Simulation summary

Calculations on Ca in Al17Ga19N36 with HSE06 level and multiphonon plus radiative capture, with detailed balance yield a DLTS peak temperature of 457 K. Calculations on Al13Ga19In4N36 doped with mercury with HSE06 level and multiphonon plus radiative capture, with detailed balance yield a DLTS peak temperature of 538 K. Calculations on Mg in Al16Ga20N36 with HSE06 level and multiphonon plus radiative capture, with detailed balance yield a DLTS peak temperature of 189 K. Calculations on Ga30In6N36 doped with strontium with HSE06 level and multiphonon plus radiative capture, with detailed balance yield a DLTS peak temperature of 416 K. With HSE06 level and multiphonon plus radiative capture, with detailed balance, we obtain for C in Al1Ga35N36 a DLTS peak temperature of 435 K. With HSE06 level and multiphonon plus radiative capture, with detailed balance, we obtain for the (Si, Ge) pair in the GaN host a DLTS peak temperature of 990 K. Calculations on Al2Ga34N36 doped with arsenic with HSE06 level and multiphonon plus radiative capture, with detailed balance yield a DLTS peak temperature of 308 K. With HSE06 level and multiphonon plus radiative capture, with detailed balance, we obtain for the (C, Si) pair in the Al26Ga10N36 host a DLTS peak temperature of 369 K. With HSE06 level and multiphonon plus radiative capture, with detailed balance, we obtain for Al8Ga28N36 doped with carbon a DLTS peak temperature of 488 K. Calculations on Al24Ga12N36 doped with magnesium with HSE06 level and multiphonon plus radiative capture, with detailed balance yield a DLTS peak temperature of 227 K. Calculations on Al9Ga27N36 doped with carbon with HSE06 level and multiphonon plus radiative capture, with detailed balance yield a DLTS peak temperature of 503 K.